Computed values

We ran hybrid DFT (HSE06) on C_O in the TiN(001)/a-Al$_2$O$_3$/TiN(001) stack with 5.2 excess O per nm² (distance to the outermost electrode plane 8.7 Å, interface 1, in am-Al$_2$O$_3$, coordination 3 Al, sheet density 8.6×10¹³ cm⁻²) (remark: one site in one model; includes another atom's leaving its site; includes a wider rearrangement of the stack; a lone defect's would differ; not checked against measurements) and found that its defect formation energy with E$_F$ fixed at the electrode's Fermi level and graphite and O$_2$ molecules as reservoirs is 8.12 eV.